Calculations on near-interfacial V_O defect containing 2 added H atoms, a-Al2O3 on a-InGaZnO4 (6.6 angstroms inside the InGaZnO4 (amorphous) from interface 2) with r2SCAN (remark: one site in one model; a lower structure may be missing; the passivant doesn't stay bonded at the defect; a nearby site is lower; a lower state of another sort isn't counted; an unsure charge correction; includes a wider rearrangement of the stack; not checked against measurements) yield a H binding energy, positive when bound, referenced to 2 separate H_i 4.7 Å into a-InGaZnO4, EF at the VBM of a-InGaZnO4 of -0.91 eV, an EB (bound if positive) relative to 2 separate interstitial H atoms at 4.7 Å in a-InGaZnO4, for EF = E_midgap(a-InGaZnO4) of -0.91 eV and an Eb (positive = bound) vs. 2 isolated interstitial H atoms 4.7 Å into a-InGaZnO4, EF at the CBM of a-InGaZnO4 of -0.91 eV.